First-principles data

Task: estimate the DFT-r2SCAN result for an O atom (bonded to 1 In, 1 Ga and 1 Zn; 3.23 Å from the defect) at two interstitial H from a split H2 (charge 0; as one H on metal and a hydroxyl; the metals nearest to either H are Zn at 1.6 Å, Ga at 2.4 Å, Zn at 2.5 Å, Ga at 2.6 Å and Zn at 2.7 Å) in a-InGaZnO<sub>4</sub> at a low density of 5.53 g/cm³ (remark: not checked against measurements; a learned potential made the glass; with the core hole its sign may differ).
Answer: ΔE<sub>B</sub>(O 1s, initial state) with respect to the pristine-film O average 0.01 eV and initial-state O 1s core-level binding energy shift relative to the same atom in the defect-free structure 0.09 eV

Q: What does rev-vdW-DF2//r²SCAN+rVV10 give for the etch step (*Ge)(*GeCl)(*Si)SiCl + H(g) → Si-H-Ge, with the radical bridging the two atoms whose bond has parted (H• breaking the Si-Ge back bond, from the Si side) on Si0.5Ge0.5(100)-(2×1), with one Cl on each dimer atom (1.22 nm² cell) (remark: not checked against measurements; one random arrangement of the alloy; the product isn't quite the equation's)?
A: The energy change of reaction from isolated reactants to product, best site found is -1.11 eV.

Task: estimate the PBEsol ΔSCF on r²SCAN+rVV10 geometries result for a Cl atom (bonded to Ti, and to Co of the surface; one of 2 alike) of intact adsorbed TiCl4 on clean Co(0001) surface (adsorbate coverage of 1.19 per nm²) (remark: its lab check passed, but had no case like this).
Answer: BE(Cl 2p3/2) relative to the Fermi edge with single-line experimental calibration 198.42 eV

Q: What does r²SCAN+rVV10 give for wurtzite AlN alloyed with Ca and Ti at 16.7% and 16.7% of the cation sites, respectively ((0001) film, equibiaxial strain -3%, one SQS realization (Al<sub>32</sub>Ca<sub>8</sub>Ti<sub>8</sub>N<sub>48</sub>), lowest unconstrained path found for polarization switching in 48 f.u.)?
A: The V/N<sub>cation</sub> at the transition state is 23.11 Å^3, the c/a at the transition state is 1.704 and the calculated bandgap (at the transition state) is 1.8 eV.

Q: What does optB88-vdW//rev-vdW-DF2 give for the bond-breaking step RuCl2(CO)3* → RuCl(CO)3* + chlorine adatom on ruthenium (0001) with a preadsorbed C2H5 density of 3.9 nm⁻² (1.02 nm² cell) (remark: the same calculation in rev-vdW-DF2 missed its lab check on clean surfaces' barriers; the saddle has no imaginary mode on a rigid slab; the layer rearranges into a higher form than its reference, and a lower one may exist)?
A: The activation barrier relative to the adsorbed reactant is 0.32 eV, the apparent activation barrier, referenced to the gas-phase reactant is -4.03 eV and the transition-state energy relative to that on the clean surface, both referenced to the gas phase is 0.69 eV.

Q: What does DFT-HSE06 give for an Y dopant on a Zr site in monoclinic zirconium oxide (charge 0, spin 1/2, about C1 symmetry, nucleus: Zr with 7 O at 2.05 to 2.25 Å, 2.17 Å from the atom with the most spin) (remark: a lower, rearranged state exists; the isotropic part is numerically unsure by about 3 MHz; the isotropic part lacks core polarization)?
A: The ⁹¹Zr isotropic hyperfine coupling constant is 10.9 MHz.

Q: What does HSE06//r²SCAN+rVV10 give for the removal of one surface atom as CCl4(g) on H-terminated 4H-SiC(0001) (one H per top Si) with 6.1 H per nm² replaced by Cl (lateral cell area of 0.98 nm²) (remark: not checked against measurements; an upper bound; on the hexagonally stacked one of this polytype's two terraces)?
A: The ΔE<sub>rem</sub> (minimum over sites found, any ligands supplied by the surface) is 14.51 eV.

Task: estimate the r²SCAN+rVV10 result for wurtzite AlN alloyed with Mg and Ge at 8.33% and 8.33% of the cation sites, respectively (fully relaxed, one Al<sub>40</sub>Mg<sub>4</sub>Ge<sub>4</sub>N<sub>48</sub> SQS, uniform switching through the layered hexagonal (P6_3/mmc) structure) (remark: not checked against measurements).
Answer: energy barrier to polarisation reversal, ΔE<sub>b</sub> 228.0 meV per formula unit, energy difference between the reversed and initial states at fixed dopant positions 2.2 meV per formula unit and spontaneous polarisation along c, taken as half the switched charge 134.1 μC cm⁻²

Q: What does LAK on r²SCAN geometries give for an O atom (bonded to 2 In and 1 Zn; 1.85 Å from the defect) at an O vacancy holding two H (charge +2; as one H on metal and a hydroxyl; the missing O was bonded to 4 In; nearest metals In at 2.1 Å, In at 2.3 Å, In at 2.5 Å, In at 2.6 Å and Ga at 3.3 Å) in amorphous InGaZnO_x (In/Ga/Zn molar ratio 4/1/1) (remark: such values missed their lab check; a learned potential made the glass)?
A: The ¹⁷O NMR quadrupolar coupling parameter C_Q is 4.78 MHz.

Q: What does DFT-r2SCAN give for an O atom (bonded to 1 In and 3 Zn; 2.64 Å from the defect) at two interstitial H from a split H2 (charge 0; as one H on metal and a hydroxyl; the metals nearest to either H are Zn at 1.6 Å, Zn at 2.4 Å, Zn at 2.4 Å, Zn at 2.5 Å and In at 2.6 Å) in non-crystalline In-Zn oxide of metal composition In:Zn = 1:2 (remark: such values missed their lab check; a learned potential made the glass)?
A: The ¹⁷O NMR quadrupolar coupling parameter C_Q is -2.12 MHz and the electric field gradient asymmetry parameter is 0.85.

Task: estimate the ωB97M-V//ωB97X-D3(BJ) result for the reactant complex of the gas-phase oxidative addition Ru(acac)2(CO) + HI → RuH(acac)2I(CO) (singlet; acac: acetylacetonate) (remark: not checked against measurements).
Answer: H − H(separated reactants) at 298 K -53.7 kJ/mol

Q: What does r²SCAN+rVV10 give for a slab model of the tetragonal Hf<sub>0.5</sub>Zr<sub>0.5</sub>O<sub>2</sub> (001) surface (P42/nmc, free-standing, 8 cation layers) (indexed with a = 3.6 Å, b = 3.6 Å, c = 5.2 Å, alternating Hf/Zr layers, coverage of 2 H<sub>2</sub>O per 26 Å² surface cell on each side) (remark: not checked against measurements; it may have no barrier to the lower form; only metastable)?
A: The energy above the monoclinic bulk (space group P21/c), with H<sub>2</sub>O referenced to the free molecule at 0 K is 94.9 meV per cation and the ΔE above the lowest-energy configuration found for the same film is 78 meV per cation.

Q: What does ωB97M-V//ωB97X-D3(BJ) give for ZrCl<sub>3</sub>⁻ formation through loss of neutral NiPr<sub>2</sub> in DEA to gaseous ZrCl<sub>3</sub>(NiPr<sub>2</sub>) (remark: not checked against measurements; a ground state's spin is unsure)?
A: The thermodynamic threshold energy at 0 K is 2.52 eV.

Q: What does RPBE on rescaled rev-vdW-DF2 geometries give for interstitially dissolved N in the subsurface region of NiSi(010) terminated by Ni and Si (b shortest, c longest (b < a < c), N layer of 5.2 nm⁻², 3 per cell, least tightly bound atom in the most stable site at depth ≤ 2.15 Å, with the others still on the surface) (remark: the same calculation in rev-vdW-DF2 missed its lab check on pure metals)?
A: The relative energy vs. surface N is 2.21 eV.

Q: What does DFT-r2SCAN give for an O atom (bonded to 2 In and 2 Zn; 2.38 Å from the defect) at interstitial H (charge -1; as H on metal; nearest metals Zn at 1.7 Å, Zn at 1.8 Å, Zn at 2.4 Å, Zn at 3.0 Å and Zn at 3.3 Å) in non-crystalline In-Zn oxide of metal composition In:Zn = 1:3 (remark: such values missed their lab check; a learned potential made the glass; it may ionize in a larger cell; usually not the lowest form at this charge)?
A: The ¹⁷O NMR quadrupolar coupling parameter C_Q is 3.17 MHz and the electric field gradient asymmetry parameter is 0.09.

Q: What does DFT-PBEsol give for a lone W adatom on the Zn-alloyed Ta(110) surface, with Zn in 25% of top-layer sites (remark: not checked against measurements; the added element's arrangement is assumed)?
A: The lowest hopping diffusion barrier is 1.354 eV and the exchange-mechanism migration barrier of the adatom at the surface is 0.982 eV.

Q: What does detailed balance with unit sticking on RPBE//rev-vdW-DF2 give for Ir(MeCp)(chd) adsorbed on Ir(100) (chd: 1,3-cyclohexadiene) (remark: the same calculation in rev-vdW-DF2 missed its lab check on binding energies; an adsorbate's ring lies on the surface, and has nearly left its metal)?
A: The log10 of the rate constant for desorption in s⁻¹ at 200 °C is -0.5, the log10 of the rate constant for desorption in s⁻¹ at 300 °C is 3.0 and the log10 of the rate constant for desorption in s⁻¹ at 400 °C is 5.4.

Task: estimate the DFT-r2SCAN result for the 12 O atoms (those within 4 Å of the defect) at interstitial H (charge -1; as H on metal; nearest metals In at 1.9 Å, In at 2.0 Å, Zn at 2.7 Å, Ga at 2.9 Å and In at 3.4 Å) in amorphous InGaZnO_x (In/Ga/Zn molar ratio 3/1/1) (remark: not checked against measurements; a learned potential made the glass; usually not the lowest form at this charge; without the cell's charged background, about 0.2 eV higher per unit of positive charge).
Answer: site-averaged initial-state O 1s CLBE shift relative to the same sites without the defect -0.06 eV

Q: What does CCSD(T)//ωB97X-D3(BJ) give for WO<sub>2</sub>Cl<sub>2</sub> + GeH<sub>4</sub> → W(GeH<sub>3</sub>O)(OH)Cl<sub>2</sub> (addition, gas phase) (remark: not checked against measurements; strong spin-orbit coupling is left out)?
A: The ΔH of reaction at 298 K is 105.3 kJ/mol.

Task: estimate the rev-vdW-DF2 result for Mo(CH3NCH2)(N(CH3)2) adsorbed on Mo/Si-terminated tetragonal MoSi2(110) (remark: this method missed its lab check).
Answer: formation energy referenced to solid Mo and gas-phase CH<sub>4</sub>, NH<sub>3</sub> and H<sub>2</sub> 2.70 eV

Task: estimate the PBEsol on r²SCAN+rVV10 geometries result for a shorted capacitor of polar (Pca21) HfO2 (111) between Ru(0001) electrodes (6 cation planes thick, hcp Ru strained to fit the film, abrupt single-domain model, polarization counted from cubic fluorite, with 1 O added for each outermost cation at its top interface, at the top electrode) (remark: the same calculation in r2SCAN+rVV10 missed its lab check; includes any change in the interface's bonding).
Answer: Δφ<sub>Bn</sub> on switching P from pointing toward the electrode to pointing away from it -0.07 eV

Q: What does CCSD(T)//ωB97X-D3(BJ) give for the gas-phase dissociation Ge(NMe2)2 → Ge(NMe2) + NMe2 (remark: not checked against measurements)?
A: The bond dissociation energy D_0 is 2.97 eV.

Task: estimate the DFT-r2SCAN result for the (100) surface of SrO [Fm-3m] (15.5 Å slab, relaxed in the 1×1 cell, cut between atomic planes 2.58 Å apart, with Sr and O outermost on both sides) (remark: may be a surface state).
Answer: binding energy of the highest occupied state relative to the vacuum level 3.75 eV

Q: What does PW6B95-D3(BJ)//ωB97X-D3(BJ) give for the reactant complex of the gas-phase abstraction Ru(acac)2(CO)2 + OH → Ru(CH3C(O)CHC(CH2)O)(acac)(CO)2 + H2O (doublet; acac: acetylacetonate) (remark: not checked against measurements)?
A: The H − H(separated reactants) at 298 K is -43.4 kJ/mol.

Task: estimate the ωB97M-V/C-PCM//B3LYP-D4 result for wet-etch cleavage of the Hf–O bond of Hf(OH)<sub>3</sub>–OY(OH)<sub>2</sub>(H<sub>2</sub>O) (doped/mixed HfO<sub>2</sub> cluster model) by HF<sub>2</sub>⁻(aq) (1 M etchant, 3 more waters treated explicitly, bond from the metal to the incoming group forms first) (remark: this method missed its lab check; the metal has fewer neighbors than in many solids, so may react far more easily than its film; the metal may hold too few waters; ωB97M-V's barriers on metals are below measured ones; forms with a further bridge, which can be much lower, were left out).
Answer: decadic logarithm of the Eyring–Polanyi rate per bond in s⁻¹ at 25 °C with etchant at 1 mol dm⁻³ 0.4

Task: estimate the LAK on r²SCAN geometries result for an H atom (neighbours In at 1.75 Å (which has 4 O), In at 1.88 Å (4 O); nearest O at 2.48 and 2.73 Å; H at 2.13 Å) at an O vacancy holding two H (charge 0; as two H on metals; the missing O was bonded to 3 In and 1 Ga; nearest metals In at 2.1 Å, Ga at 2.2 Å, In at 2.4 Å, In at 2.4 Å and Ga at 3.7 Å) in amorphous In-Ga-Zn oxide (In:Ga:Zn = 3:2:1) (remark: such values missed their lab check, which had only other elements; a learned potential made the glass).
Answer: C_Q(²H) 0.087 MHz and electric field gradient asymmetry parameter 0.12

Q: What does optB88-vdW on rev-vdW-DF2 geometries give for an ordered monolayer of the carboxylic acid C5H10O2 (R-COOH → RCOO* + H*, R = butyl, H* on a surface anion) on pristine RuO<sub>2</sub>(110) (remark: not checked against measurements; r2SCAN+rVV10's magnetism here may be an artefact; a small difference, which magnifies errors; at one density or more, not every molecule is bonded to the surface; at one density or more, protons moved, so the layer isn't quite the equation's product; at one density or more, without spin, though the layer may be magnetic)?
A: The differential reaction energy per molecule from 3.40 to 5.10 molecules/nm² (negative = favorable) is -1.1 eV.

Q: What does r²SCAN+rVV10 on rescaled r²SCAN geometries give for interstitial He in NbAl3 [I4/mmm] (most stable site, He next to 5 Al, He taken from He gas) (remark: not checked against measurements)?
A: The dissolution energy neglecting zero-point vibrations is 3.88 eV and the ZPE-corrected solution energy (ZPE from r2SCAN) is 3.99 eV.

Q: What does optB88-vdW//rev-vdW-DF2 give for SiH<sub>3</sub>Br on a ScSi(010) surface terminated by both Sc and Si atoms (indexed with c < a < b) (remark: the same calculation in rev-vdW-DF2 missed its lab check; some starts fell apart, so it may be short-lived)?
A: The ΔE<sub>ads</sub> (negative for stable adsorption) is -1.74 eV and the formation energy taking SiH<sub>4</sub>(g), HBr(g) and H<sub>2</sub>(g) as reference states is -2.50 eV.

Task: estimate the RPBE//rev-vdW-DF2 result for the loss of one O atom from adsorbed MoOF<sub>4</sub> to the Mo(110) surface, leaving MoF<sub>4</sub>* and O*, at a C<sub>2</sub>H<sub>5</sub> precoverage of 3.6 per nm² (simulation cell of 1.12 nm² in the surface plane) (remark: the layer rearranges into a higher form than its reference, and a lower one may exist; it may split as it lands).
Answer: activation barrier relative to the adsorbed reactant 0.14 eV

Q: What does DFT-r2SCAN give for interstitial vanadium diffusion in cubic TiN (titanium mononitride) [No. 225]?
A: The Bader charge on V at the saddle point is 0.98 e, the local magnetic moment on V in the transition state is 0 μ_B, the relaxation volume at the saddle point is 18.8 Å^3, the nearest vanadium-nitrogen distance at the transition state is 1.84 Å and the nearest vanadium-titanium distance at the transition state is 1.91 Å.

Task: estimate the DFT-HSE06 result for a pair made of a Zr dopant on a Si site and an Al dopant on a Si site in alpha-quartz silicon dioxide (charge 0, spin 1/2, about C1 symmetry, nucleus: O with 1 Al at 1.80 Å and 1 Zr at 2.03 Å, with the most spin) (remark: HSE06, which gave the structure, may spread the hole too far).
Answer: ¹⁷O isotropic hyperfine coupling constant -43.2 MHz, anisotropic ¹⁷O hyperfine coupling constant b (A∥ = a + 2b) -106 MHz, nuclear quadrupole coupling constant of ¹⁷O -12.6 MHz, asymmetry parameter η 0.14, net spin within the atom's Voronoi cell 0.714 electrons and integrated s spin density inside the atomic PAW sphere 0.010 electrons